First-principles data

r²SCAN+rVV10 run on polar orthorhombic (Pca21) HfO2 with Ta on 12.5% of the cation sites and N on 6.25% of the anion sites, stress-free, one quasi-random Hf28Ta4O60N4 cell (remark: not checked against measurements) finished: tr(ε∞)/3 = 5.08
r²SCAN+rVV10 run on monoclinic (P21/c) Hf0.5Zr0.5O2 with Al on 6.25% and Gd on 6.25% of cation sites and compensating vacancies on 3.12% of O sites, stress-free, one quasi-random Hf14Zr14Al2Gd2O62 cell (remark: not checked against measurements; a more distorted form of the stress-free monoclinic phase is lower) finished: tr(ε∞)/3 = 4.56
DFT (r2SCAN) run on monoclinic (P21/c) ZrO2 with Gd on 6.25% and Sc on 6.25% of cation sites and compensating vacancies on 3.12% of O sites, stress-free, one quasi-random Zr28Gd2Sc2O62 cell (remark: not checked against measurements) finished: tr(ε∞)/3 = 4.72
DFT-PBEsol run on tetragonal P42/nmc phase of ZrO2 with Y on 6.25% of the cation sublattice, 1.56% of O sites vacant for charge compensation and a further 3.12% vacant without compensation, stress-free, one quasi-random Zr30Y2O61 cell (remark: not checked against measurements) finished: tr(ε∞)/3 = 6.05
hybrid DFT (HSE06) run on ZrO2:Ag (6.25 cat%) in the monoclinic P21/c phase with compensating V_O on 4.69% of sites, stress-free, one quasi-random Zr30Ag2O61 cell (remark: not checked against measurements) finished: tr(ε∞)/3 = 4.47
DFT (r2SCAN) run on ZrO2 in the tetragonal P42/nmc phase with 12.5% titanium substitution on the cation sublattice, clamped to the polar phase's (001) plane at -2% biaxial strain, in its own lowest orientation, one quasi-random Zr28Ti4O64 cell (remark: not checked against measurements; the tetragonal cell is distorted, and is tetragonal only on average) finished: tr(ε∞)/3 = 5.22
DFT-PBEsol run on tetragonal (P42/nmc) ZrO2 with N on 3.12% of the anion sites and compensating vacancies on 1.56% of the O sites, clamped to the polar phase's (111) plane at 0% biaxial strain, in its own lowest orientation, Zr32O61N2 cell (remark: not checked against measurements) finished: tr(ε∞)/3 = 5.69
DFT-PBEsol run on polar orthorhombic (Pca21) HfO2 with Sn on 6.25% of the cation sites, stress-free, one quasi-random Hf30Sn2O64 cell (remark: not checked against measurements) finished: tr(ε∞)/3 = 5.14